Calculated properties

amorphous indium-gallium oxide (1:5 In:Ga), hydroxyl's H at interstitial H (charge +1) | HSE06 on r²SCAN geometries (remark: such values missed their lab check, which had only other elements; a learned potential made the glass; some sites include a lasting rearrangement of the glass) | size of the quadrupole coupling C_Q of ²H (mean over the 9 sites where its O is bonded to 1 In and 1 Ga): 0.208 MHz | size of the quadrupole coupling C_Q of ²H (mean over the 4 sites where its O is bonded to 1 In and 2 Ga): 0.213 MHz
amorphous indium-gallium oxide (1:1 In:Ga), Ga atom (bonded to 4 O; 2.98 Å from the defect) at an O vacancy holding two H (charge 0; as two H on metals; the missing O was bonded to 3 Ga; nearest metals Ga at 1.6 Å, Ga at 2.1 Å, Ga at 2.4 Å, In at 3.3 Å and Ga at 3.4 Å) | HSE06 on r²SCAN geometries (remark: such values missed their lab check; a learned potential made the glass; includes a lasting rearrangement of the glass; the sign means little, as η is near 1) | quadrupole coupling C_Q of ⁷¹Ga: -16.8 MHz
hydroxylated α-phase Al<sub>2</sub>O<sub>3</sub>(0001) at 15.3 bridging OH per nm², reaction O-H* + B(OEt)3 → O-B(OEt)2* + EtOH (first ligand exchange), 1.37 nm² surface cell | r²SCAN+rVV10 (remark: not checked against measurements) | adsorption energy before reaction (negative if bound): -1.04 eV | reaction energy (from the separated reactants to the separated products): -0.23 eV | reaction energy (from the separated reactants to the adsorbed products, before desorption): -1.07 eV | desorption energy of the gaseous product: 0.85 eV
short-circuited TiN(111)/Al<sub>0.67</sub>Sc<sub>0.33</sub>N(0001)/TiN(111) capacitor with a wurtzite film and Ti-terminated electrodes, 8 cation planes thick, ordered alloy with zigzag chains of the rarer cation, rock-salt TiN strained to fit the film, abrupt single-domain model, with 1/3 N removed and 1/3 O added for each outermost cation at its top interface, polarized toward the top interface, planes counted from the interface that the polarization points away from | r²SCAN+rVV10 (remark: not checked against measurements; the electrode is strained by up to 5.6%) | out-of-plane polar cation-anion offset in cation plane 1: 0.61 Å | out-of-plane polar cation-anion offset in cation plane 2: 0.50 Å | out-of-plane polar cation-anion offset in cation plane 3: 0.50 Å | out-of-plane polar cation-anion offset in cation plane 4: 0.51 Å | out-of-plane polar cation-anion offset in cation plane 5: 0.51 Å | out-of-plane polar cation-anion offset in cation plane 6: 0.51 Å
β-Si3N4(0001) with 6.0 F and 6.0 NH per nm², C atom (in C11H13Hf; bonded to H, 2 C and Hf; one of 10 alike) of reacted HfCp2Me2 (split into C11H13FHf (with F from the slab, with no bond to the surface) and CH3 (on Si)), coverage 0.67 per nm² | HSE06 ΔSCF on r²SCAN+rVV10 geometries (remark: its lab check passed, but had no case like this; other products may be lower) | core-level C 1s binding energy (from the vacuum level of the adsorbate-free surface, calibrated to one measured line): 290.08 eV
β-Ga<sub>2</sub>O<sub>3</sub> [C2/m], Fe dopant on a Ga site complexed with a Mg dopant on a Ga site, charge -1, spin 5/2, on the Ga site with 6 O at a mean 2.00 Å and the Ga site with 6 O at a mean 2.00 Å, about C1 symmetry, nucleus: O with 1 Ga at 1.81 Å, 1 Fe at 1.89 Å and 1 Mg at 2.04 Å, 1.89 Å from the atom with the most spin | DD-PBE0 on HSE06 geometries | isotropic ¹⁷O hyperfine coupling a: -14.5 MHz | axial ¹⁷O hyperfine coupling b (A∥ = a + 2b): -2.32 MHz | quadrupole coupling eQVzz/h of ¹⁷O: -4.00 MHz | net spin on the atom (in its Voronoi cell): 0.181 electrons
gaseous SiH2(NEtMe), name: (ethylmethylamido)dihydridosilicon | G0W0@ωB97X-D3(BJ)//ωB97X-D3(BJ) (remark: not checked against measurements) | binding energy of occupied level 1 (counted from the highest, with levels of like energy grouped): 7.3 eV | binding energy of occupied level 2 (counted from the highest, with levels of like energy grouped): 9.1 eV | binding energy of occupied level 3 (counted from the highest, with levels of like energy grouped): 10.0 eV | binding energy of occupied level 4 (counted from the highest, with levels of like energy grouped): 11.9 eV | binding energy of occupied level 5 (counted from the highest, with levels of like energy grouped): 12.2 eV | binding energy of occupied level 6 (counted from the highest, with levels of like energy grouped): 12.2 eV
initially adsorbate-free Al(100) slab with O added at an areal density of 6.3 nm⁻², recoil ejection of O from the surface, 11.14 eV primary knock-on atom O in the topmost position, 3 O–Al bonds to the slab, directed along the normal toward vacuum, 1.27 nm² cell, 0 K, one simulation | r²SCAN molecular dynamics | kinetic energy of the O along the normal (at 4.72 fs): 9.98 eV | kinetic energy of the O along the normal (at 9.95 fs): 7.27 eV | kinetic energy of the O along the normal (at 15.13 fs): 4.95 eV | kinetic energy of the O along the normal (at 22.81 fs): 3.18 eV | kinetic energy of the O along the normal (at 32.21 fs): 2.23 eV | kinetic energy of the O along the normal (at 41.24 fs): 1.76 eV
CH<sub>2</sub>CH<sub>2</sub>OH on iridium(111) with a Me-amd precoverage of 2.5 per nm², 1.61 nm² cell, Me-amd: N,N'-dimethylacetamidinate | optB88-vdW//rev-vdW-DF2 (remark: the same calculation in rev-vdW-DF2 missed its lab check on clean surfaces; the clean surface's cell may differ in width) | change in adsorption energy from the clean surface (positive if weaker): 0.31 eV
the aqueous oxidation of the Ge-H bond of GeH2(GeH3)-H (a cluster model of germanium) by ClO⁻, 3 further explicit waters, etchant at 1 mol/L, one-step oxidation | LC-ωPBE-D3(BJ)/SMD//B3LYP-D4 (remark: this method missed its lab check; B3LYP-D4 and ωB97M-V disagree, so the saddle may be misplaced; only the oxidant's O transfer was searched, and its Cl transfer may be much faster; ωB97M-V's barriers for Ge and SiGe are far above those from measured etch rates) | Gibbs energy barrier at 25 °C (largest rise from the reactants or any minimum reached first): 158.6 kJ/mol | log10 of the Eyring rate per bond in s⁻¹ (25 °C, 1 mol/L of etchant): -15.0
the reaction Al(Me-amd)I2* → Al(Me-amd)I* + I* on Al-terminated NiAl(100), Me-amd: N,N'-dimethylacetamidinate | harmonic transition-state theory on rev-vdW-DF2 (remark: this method missed its lab check on barriers; close to its periodic image, so may depend on the cell's size; no saddle was found on the path) | log10 of the backward rate constant in s⁻¹ (300 °C, per site at unit coverages): 9.4 | log10 of the reaction probability per collision from the gas (300 °C): 0.0
clean (0001) surface of cobalt, C atom (bonded to H and 2 C, and to 2 Co of the surface; one of 2 alike) of intact adsorbed thiophene, 1.19 nm⁻² coverage | RPBE ΔSCF on r²SCAN+rVV10 geometries (remark: not checked against measurements; at best metastable, as a reacted form is lower) | core-level C 1s binding-energy shift (relative to C bonded to H and 2 C in gaseous thiophene, after adding the adsorbate-free surface's work function): -0.94 eV